Relaxed structures from a DFT study of interstitial Mo in B4C (Cm)

They can include metastable forms and reference structures, such as a clean host or a free molecule. Learned potentials proposed many of the starting structures, and made any amorphous part.

A periodic cell (B96C24Mo, charge +3, net moment 1 μB), relaxed in r2SCAN with forces of up to 0.77 eV/Å left:
121
Lattice="-4.8622 0 8.8409 -8.7521 -5.594 -0.0004 8.7521 -5.594 0.0004" pbc="T T T"
B 4.348 -2.798 0.002
B 0.885 -9.726 0.518
B 0.882 -7.052 0.517
B -3.52 -6.961 0.524
B 5.316 -6.94 0.487
B -3.425 -4.245 0.485
B 0.884 -4.205 0.544
B 5.236 -4.226 0.519
B 0.887 -1.387 0.543
Mo -1.322 -2.783 0.592
B -2.001 -9.275 1.334
B -2.005 -7.499 1.339
B 2.378 -6.502 1.326
B -6.372 -4.691 1.328
B -0.555 -10.214 1.42
B -4.954 -7.489 1.437
B 3.775 -7.507 1.425
B -0.556 -6.558 1.427
B -6.362 -6.495 1.355
B 2.393 -4.7 1.35
B -4.969 -3.693 1.429
B 3.8 -3.706 1.436
B -0.496 -4.809 1.503
B -0.496 -0.769 1.502
B -2.048 -4.179 1.704
B -2.063 -1.354 1.736
B 0.959 -9.747 2.273
B -7.776 -6.996 2.31
B -3.44 -6.985 2.273
B 0.96 -7.032 2.272
B 5.183 -6.954 2.323
B -3.544 -4.264 2.324
B 0.98 -4.191 2.31
B 5.321 -4.204 2.267
B -2.559 -8.389 2.795
B -6.902 -5.575 2.794
B 1.858 -5.612 2.792
B -2.483 -2.798 2.786
B -4.359 -8.395 2.918
B -4.396 -2.809 2.897
B -8.681 -5.56 2.957
B 0.072 -5.626 2.955
C 1.075 -8.39 3.084
C -3.304 -5.646 3.123
C 5.497 -5.555 3.096
C 1.057 -2.797 3.098
B 4.141 -5.582 3.545
B -0.269 -8.389 3.578
B -4.643 -5.636 3.591
B -0.249 -2.8 3.688
C -1.61 -8.391 4.077
C -5.981 -5.6 4.078
C 2.807 -5.591 4.063
C -1.614 -2.798 4.117
C -5.086 -8.392 4.4
B 1.951 -8.392 4.38
B -11.178 -5.59 4.431
C -9.45 -5.586 4.41
B -2.433 -5.603 4.43
C -0.702 -5.602 4.407
C -5.079 -2.801 4.383
B 1.94 -2.801 4.421
B -1.572 -9.743 4.943
B -5.952 -6.956 4.946
B -1.57 -7.038 4.942
B 2.833 -6.948 4.903
B -5.927 -4.242 4.909
B 2.81 -4.238 4.939
B -1.579 -4.163 4.962
B -1.573 -1.435 4.963
B -3.022 -10.279 5.844
B -4.442 -9.292 5.767
B -4.442 -7.493 5.766
B 1.37 -7.446 5.765
B -8.817 -6.501 5.775
B -0.067 -6.493 5.755
B -8.819 -4.696 5.757
B -0.067 -4.693 5.77
B -7.386 -3.734 5.769
B -4.437 -3.716 5.755
B 1.357 -3.711 5.849
B -4.434 -1.889 5.751
B -7.397 -7.484 5.85
B -3.02 -6.504 5.85
B -3.018 -4.695 5.855
B -3.017 -0.904 5.854
B 2.872 -6.941 6.643
B -5.883 -4.247 6.647
B -1.509 -9.769 6.681
B -5.883 -6.97 6.691
B -1.504 -7.016 6.681
B -1.514 -4.173 6.705
B 2.871 -4.221 6.688
B -1.514 -1.423 6.706
B -6.892 -2.791 7.149
B -5.024 -8.391 7.212
B -9.382 -5.59 7.213
B -0.629 -5.597 7.211
B -5.023 -2.798 7.169
B -6.81 -8.394 7.32
B -11.174 -5.59 7.315
B -2.421 -5.602 7.316
C -1.465 -8.393 7.479
C -5.745 -5.588 7.521
C 3.01 -5.602 7.519
C -1.424 -2.799 7.542
B -2.806 -8.386 7.927
B -7.101 -5.658 7.956
B 1.653 -5.536 7.957
B -2.77 -2.8 8.028
C -7.836 -2.79 8.444
C -4.095 -8.389 8.506
C -8.428 -5.608 8.496
C 0.324 -5.579 8.495
C -4.123 -2.795 8.534
B -4.855 -11.136 8.827
C -7.53 -8.389 8.805
B -0.596 -8.397 8.76
C -11.888 -5.572 8.804
B -4.859 -5.643 8.829
C -3.138 -5.614 8.804

A periodic cell (B252C63Mo, charge -2), relaxed in r2SCAN with forces of up to 0.61 eV/Å left:
316
Lattice="1.4589 0 13.2618 -10.6971 -8.391 -4.4211 10.6971 -8.391 4.4211" pbc="T T T"
B -8.319 -9.295 -3.078
B -8.321 -7.497 -3.078
B -5.374 -9.764 -2.145
B -5.385 -7.028 -2.132
B -4.499 -11.185 -1.627
B -8.891 -8.396 -1.636
B -4.514 -5.605 -1.623
B -6.296 -11.184 -1.519
B -6.308 -5.605 -1.506
C -5.254 -8.401 -1.307
B -2.22 -5.599 -0.859
B -2.22 -11.191 -0.841
B -6.6 -8.388 -0.84
C -3.557 -5.609 -0.35
C -3.556 -11.184 -0.331
C -7.943 -8.394 -0.347
C -2.627 -2.777 -0.102
C -2.644 -13.98 -0.013
B -0.025 -11.183 0.018
B -4.386 -8.393 0.013
C -2.654 -8.388 -0.009
B 0.868 -15.339 0.52
B 0.852 -12.618 0.535
B -3.505 -12.546 0.534
B -7.894 -9.753 0.518
B -3.513 -9.825 0.536
B 0.851 -9.748 0.541
B -7.9 -7.034 0.519
B -3.522 -6.951 0.54
B 0.865 -7.029 0.52
B -3.5 -4.223 0.46
B 0.874 -4.154 0.509
B 0.879 -1.435 0.509
B -1.959 -1.881 1.25
B -6.384 -10.285 1.34
B -6.389 -6.501 1.345
B 2.375 -6.483 1.335
B 2.379 -4.686 1.338
B -1.975 -3.685 1.271
B -0.58 -15.876 1.424
B -2.02 -14.903 1.366
B -2.005 -13.095 1.358
B -0.589 -12.096 1.447
B 2.368 -12.089 1.352
B 2.371 -10.279 1.354
B -4.961 -9.301 1.439
B -2.012 -9.281 1.359
B -4.971 -7.487 1.441
B -2.019 -7.476 1.364
B -0.58 -6.495 1.426
B -0.567 -4.68 1.408
B -0.558 -0.906 1.401
B -0.591 -10.274 1.45
B -3.381 -4.257 2.145
B 0.935 -15.362 2.267
B -3.44 -12.566 2.282
B 0.931 -12.608 2.28
B 5.305 -12.573 2.273
B -7.825 -9.77 2.267
B -3.447 -9.809 2.284
B 0.93 -9.763 2.285
B 5.307 -9.778 2.278
B -7.836 -7.028 2.261
B 0.94 -7.011 2.264
B -3.488 -6.949 2.302
B 5.313 -6.946 2.273
B 0.938 -4.168 2.261
B 5.324 -4.214 2.276
B 0.935 -1.426 2.263
B -2.531 -2.748 2.682
B -2.579 -14.001 2.799
B 1.813 -11.188 2.797
B -2.581 -8.382 2.802
B 6.187 -8.36 2.782
B 1.815 -5.587 2.78
B 0.011 -11.187 2.913
B -4.378 -8.388 2.915
B 4.39 -8.365 2.908
B 0.023 -5.593 2.889
C 1.057 -13.988 3.096
C -3.309 -11.188 3.109
C 5.438 -11.177 3.052
C -7.696 -8.402 3.1
C 1.058 -8.382 3.101
C -3.372 -5.571 3.083
C 5.45 -5.578 3.107
C 1.057 -2.798 3.093
B 8.494 -8.363 3.536
B -0.285 -13.991 3.579
B -4.655 -11.19 3.574
B 4.11 -11.187 3.566
B -9.039 -8.394 3.573
B -0.283 -8.384 3.585
B 4.106 -5.597 3.575
B -0.284 -2.791 3.586
B -4.774 -5.329 3.795
C 7.158 -8.342 4.037
C -1.622 -13.985 4.085
C -5.995 -11.188 4.073
C 2.773 -11.19 4.082
C -1.623 -8.4 4.088
C -6.142 -5.731 4.115
C 2.763 -5.592 4.071
C -1.619 -2.762 4.076
B 6.334 -11.178 4.337
Mo -3.722 -3.749 4.34
B 1.928 -13.989 4.418
C 3.661 -13.995 4.398
B -2.439 -11.191 4.429
C -0.707 -11.192 4.402
B -6.829 -8.428 4.431
C -5.087 -8.411 4.409
B 1.939 -8.389 4.416
C 3.665 -8.37 4.39
B -2.392 -5.65 4.357
C -0.69 -5.607 4.377
B 6.32 -5.585 4.428
B 1.935 -2.799 4.411
C 3.672 -2.794 4.388
B 7.243 -9.727 4.839
B 2.811 -12.554 4.946
B -5.942 -9.843 4.949
B 2.821 -9.823 4.94
B -5.974 -7.013 4.95
B 2.808 -6.95 4.941
B 2.821 -4.23 4.933
B -1.568 -12.629 4.95
B -1.563 -9.759 4.952
B -1.573 -7.049 4.959
B 7.182 -7.024 4.957
B -1.551 -4.168 4.976
B 5.773 -10.221 5.699
B 4.335 -9.26 5.732
B -0.073 -15.89 5.754
B 1.349 -14.901 5.841
B 1.363 -13.078 5.847
B 4.326 -13.088 5.762
B -0.055 -12.093 5.763
B 5.752 -12.071 5.761
B -0.049 -10.294 5.764
B -4.433 -9.303 5.77
B 1.379 -9.306 5.848
B -4.436 -7.499 5.772
B 1.375 -7.494 5.844
B 4.32 -7.473 5.763
B -0.029 -6.518 5.756
B -0.006 -4.73 5.761
B 1.383 -3.718 5.838
B 4.324 -3.691 5.758
B 1.357 -1.895 5.843
B -0.073 -0.909 5.766
B -3.007 -12.096 5.862
B -3.004 -10.284 5.864
B -7.393 -9.331 5.857
B -7.394 -7.524 5.873
B -2.985 -6.528 5.886
B 5.738 -6.494 5.856
B 5.745 -4.678 5.856
B -2.93 -4.704 6.148
B 7.345 -9.694 6.552
B -1.487 -12.615 6.698
B 2.887 -12.566 6.694
B -5.869 -9.828 6.7
B -1.48 -9.779 6.701
B 2.903 -9.81 6.688
B -1.452 -7.055 6.702
B -5.874 -6.991 6.701
B 2.884 -6.965 6.688
B 7.208 -7.05 6.735
B -1.351 -4.194 6.715
B 2.889 -4.218 6.682
B 6.289 -10.984 7.098
B 3.729 -14.016 7.219
B -0.601 -11.196 7.214
B -4.994 -8.403 7.216
B 3.769 -8.371 7.221
B -0.545 -5.634 7.211
B 3.752 -2.796 7.205
B 1.946 -13.989 7.306
B -2.401 -11.193 7.331
B -6.79 -8.41 7.33
B 1.97 -8.394 7.319
B 10.704 -8.396 7.314
B 6.325 -5.599 7.331
B 1.947 -2.804 7.309
B -2.329 -5.662 7.388
C -1.357 -13.989 7.521
C -5.728 -11.189 7.534
C 3.047 -11.184 7.519
C -1.338 -8.419 7.533
C 7.274 -8.435 7.519
C 3.021 -5.585 7.507
C -1.51 -2.836 7.506
C -5.736 -5.64 7.557
B 1.711 -11.178 8.008
B -2.692 -8.388 7.979
B 1.688 -5.6 8
B 5.929 -8.919 8.109
C 0.359 -11.188 8.498
C 5.659 -10.509 8.542
C -4.03 -8.395 8.499
C 4.637 -8.287 8.546
C 0.361 -5.611 8.523
B -0.483 -13.982 8.84
C 1.248 -13.991 8.809
B -4.858 -11.186 8.847
C -3.125 -11.188 8.822
B 4.018 -11.163 8.796
B -9.231 -8.387 8.825
C -7.503 -8.393 8.815
C 1.25 -8.396 8.825
B 8.194 -8.396 8.818
C 9.965 -8.388 8.804
C -3.105 -5.614 8.849
B 3.872 -5.564 8.845
C 5.61 -5.575 8.822
B -0.617 -2.797 8.815
C 1.193 -2.803 8.784
B -0.48 -8.405 8.855
B -4.859 -5.613 8.861
B 0.354 -4.223 9.344
B 0.351 -1.378 9.336
B 0.382 -15.422 9.362
B 4.788 -12.769 9.362
B -3.984 -12.621 9.367
B 0.406 -12.549 9.361
B -3.982 -9.75 9.367
B 0.393 -9.834 9.376
B 9.121 -9.793 9.366
B 4.591 -9.605 9.399
B -3.987 -7.041 9.378
B 0.389 -6.967 9.376
B 4.748 -6.976 9.351
B 9.111 -6.965 9.354
B -4.013 -4.154 9.392
B 4.75 -4.144 9.366
B 1.9 -14.897 10.182
B 1.933 -13.091 10.162
B -2.474 -12.086 10.19
B 3.414 -12.129 10.227
B -2.478 -10.287 10.191
B 6.32 -10.319 10.182
B 1.893 -9.301 10.207
B 1.898 -7.494 10.195
B -2.486 -6.508 10.208
B 6.257 -6.476 10.183
B -2.494 -4.707 10.199
B 6.259 -4.679 10.188
B 1.869 -3.69 10.164
B 1.87 -1.907 10.16
B -1.058 -14.885 10.273
B -1.045 -13.07 10.274
B -5.43 -10.276 10.275
B 3.301 -10.296 10.311
B -1.054 -9.306 10.285
B 7.679 -9.265 10.304
B -1.06 -7.492 10.285
B 7.673 -7.468 10.271
B -5.436 -6.519 10.287
B 3.309 -6.477 10.28
B 3.3 -4.663 10.273
B -1.084 -3.71 10.264
B -1.086 -1.88 10.261
B 6.471 -12.053 10.754
B 0.463 -15.404 11.108
B 0.48 -12.56 11.108
B 0.455 -9.815 11.128
B 4.826 -9.755 11.139
B 9.178 -9.84 11.121
B 0.456 -6.972 11.12
B 4.824 -6.994 11.111
B 9.198 -6.973 11.108
B 0.446 -4.217 11.091
B 4.822 -4.158 11.115
B 0.449 -1.374 11.084
B 4.831 -12.611 11.197
B 1.347 -13.981 11.625
B 1.329 -8.392 11.643
B 10.067 -8.403 11.627
B 5.697 -5.578 11.63
B 1.319 -2.795 11.608
B -0.456 -13.981 11.747
B 8.278 -8.39 11.749
B 3.903 -5.58 11.742
B -0.464 -2.794 11.702
B 3.857 -11.173 11.764
B 5.608 -11.159 11.839
B -0.468 -8.391 11.758
C 0.582 -11.193 11.947
C 0.583 -5.588 11.931
C 4.956 -8.363 11.95
B 7.663 -11.447 12.085
B 3.624 -13.963 12.435
B 3.612 -8.397 12.414
B 7.993 -5.603 12.406
B 3.617 -2.797 12.398
C 2.277 -13.973 12.927
C 2.275 -8.395 12.932
C 11.017 -8.39 12.916
C 6.655 -5.582 12.916
C 2.276 -2.795 12.898
C 6.592 -11.142 13.069
C 7.557 -8.381 13.242
B 1.457 -5.591 13.25
C 3.188 -5.59 13.23
C 3.152 -11.176 13.251
B 5.825 -8.37 13.271
B 6.705 -9.801 13.825
B 6.7 -6.939 13.785
B 8.205 -9.265 14.609
B 8.207 -7.47 14.601
B 5.249 -13.099 14.705
B 5.251 -9.266 14.706
B 5.256 -7.458 14.699
B 5.267 -3.703 14.696
C 11.3 -8.395 16.342

A periodic cell (B96C24Mo, charge -3, net moment 1 μB), relaxed in r2SCAN with forces of up to 0.66 eV/Å left:
121
Lattice="-4.8622 0 8.8409 -8.7521 -5.594 -0.0004 8.7521 -5.594 0.0004" pbc="T T T"
B -4.363 -8.352 0.002
B -0.004 -0.003 0.014
B 0.857 -9.754 0.537
B 0.887 -7.037 0.472
B -3.475 -6.906 0.525
B 5.24 -6.92 0.487
B -3.64 -4.209 0.505
B 0.794 -4.179 0.541
B 5.236 -4.212 0.511
B 0.878 -1.439 0.542
B -0.884 -4.768 0.92
B -2.101 -3.644 1.199
B -2.001 -9.303 1.341
B -1.966 -7.519 1.348
B 2.451 -6.49 1.253
B 2.358 -4.663 1.309
B -2.014 -1.864 1.324
B -0.578 -10.288 1.444
B -4.939 -7.464 1.425
B 3.815 -7.44 1.384
B -6.371 -6.483 1.355
B -0.536 -6.493 1.415
B -6.403 -4.675 1.358
B 3.79 -3.672 1.414
B -5.015 -3.638 1.417
B -0.567 -0.91 1.442
B 1.16 -7.123 2.175
B 5.301 -6.935 2.249
B -3.506 -4.162 2.226
B 0.916 -9.767 2.307
B -3.439 -6.983 2.266
B 5.309 -4.205 2.262
B 0.956 -1.441 2.297
B 0.98 -4.213 2.38
B 2.028 -5.636 2.712
B -2.54 -8.403 2.804
B -6.932 -5.591 2.799
B -2.59 -2.734 2.787
B -4.354 -8.386 2.896
B -8.734 -5.602 2.915
B -4.385 -2.759 2.892
B 0.415 -5.889 2.992
C -3.402 -5.567 3.015
C 1.043 -8.416 3.086
C 5.474 -5.577 3.083
Mo -1.299 -4.878 3.059
C 1.102 -2.788 3.111
B -0.285 -3.142 3.532
B 4.154 -5.6 3.593
B -0.266 -7.937 3.725
B -4.642 -5.56 3.677
C -1.649 -8.445 4.107
C -6.006 -5.585 4.114
C 2.834 -5.61 4.109
C -1.654 -2.713 4.087
C -0.26 -6.43 4.253
C -5.076 -8.399 4.393
B 1.912 -8.385 4.418
B -11.185 -5.589 4.436
C -9.449 -5.589 4.409
C -5.095 -2.777 4.413
B 1.936 -2.79 4.415
B -2.715 -5.523 4.525
B -1.574 -9.757 4.936
B -5.943 -6.967 4.947
B -1.654 -7.032 4.875
B 2.809 -4.234 4.94
B -1.558 -1.407 4.949
B 2.814 -6.967 4.964
B -5.967 -4.217 4.969
B -1.724 -4.031 5.044
B -4.435 -9.302 5.768
B -7.383 -7.481 5.849
B -4.445 -7.513 5.771
B -8.794 -6.485 5.771
B 0.02 -6.464 5.8
B -8.805 -4.685 5.768
B -0.126 -4.591 5.757
B -4.482 -3.673 5.824
B 1.346 -3.687 5.845
B -4.433 -1.894 5.794
B -3.001 -10.283 5.864
B 1.385 -7.486 5.926
B -3.046 -6.492 5.872
B -3.099 -4.624 5.948
B -7.4 -3.69 5.865
B -2.997 -0.896 5.879
B -1.48 -9.759 6.694
B -10.227 -6.984 6.711
B -5.884 -6.978 6.666
B -1.502 -6.988 6.659
B 2.888 -6.972 6.717
B -5.892 -4.237 6.712
B 2.869 -4.224 6.689
B -1.535 -4.112 6.71
B -5.008 -8.401 7.2
B -9.291 -5.577 7.23
B -0.627 -5.552 7.16
B -5.011 -2.795 7.243
B -6.792 -8.38 7.316
B -11.135 -5.577 7.343
B -2.423 -5.571 7.317
B -6.796 -2.805 7.34
C -5.709 -5.652 7.424
C -1.38 -8.363 7.496
C 3.009 -5.594 7.534
C -1.365 -2.746 7.554
B -2.721 -8.378 7.955
B 1.647 -5.578 7.953
B -2.707 -2.814 8.011
B -6.791 -5.344 8.41
C -4.049 -8.416 8.481
C 0.312 -5.559 8.472
C -8.327 -5.536 8.519
C -4.048 -2.801 8.518
B -4.791 -5.643 8.683
C -7.502 -8.378 8.811
B -0.535 -8.35 8.816
C -11.88 -5.587 8.827
C -3.071 -5.588 8.788
C -7.571 -2.731 8.784
